Calculated properties

formula & space group & case & functional & remark & surface energy per unit area [J/m^2] \\
\hline
K2Ag2GeSe4 & Fddd & (001) surface, 10.7 Å film & MS0 & doubtful: it includes the strain energy of another functional's geometry & 0.18 \\
Li2TlCl3 (010) surface & #71 & 10.2 Å slab & r2SCAN meta-GGA & - & 0.15 \\
Ba2UCuO6 (100) surface & #87 & 8.5 Å slab & CHGNet 0.3.0 (machine-learned potential) & - & 0.62 \\
MgHgS2 (110) surface & #26 & 10.6 Å slab & r2SCAN+rVV10 & doubtful: it includes the strain energy of another functional's geometry & 0.50 \\
Cu2ZrF8 (101) surface & #97 & 9.4 Å slab & r2SCAN meta-GGA & - & 0.51 \\
FrScSe2 & P63/mmc & (11-20) surface, 4.0 Å film & r2SCAN meta-GGA & - & 0.19 \\
RuP3 (001) surface & #2 & 10.9 Å slab & r2SCAN+D3(BJ) & - & 2.23 \\
Zr6AlO (11-20) surface & #148 & 12.5 Å slab & vdW-DF3-opt1 & doubtful: it includes the strain energy of another functional's geometry & 2.10 \\
Mn2ZnC & R-3m & (11-20) surface, 7.0 Å film & PET-OMat-S (machine-learned potential) & - & 2.02 \\
Mg4AgCu (100) surface & #97 & 16.2 Å slab & r2SCAN meta-GGA & - & 1.07 \\
Zr6CN2 (10-10) surface & #162 & 14.7 Å slab & r2SCAN+SOC & doubtful: it includes the strain energy of another functional's geometry & 1.99 \\
CaMnFeSi2 (100) surface & #119 & 5.8 Å slab & HISS & doubtful: it includes the strain energy of another functional's geometry & 1.20 \\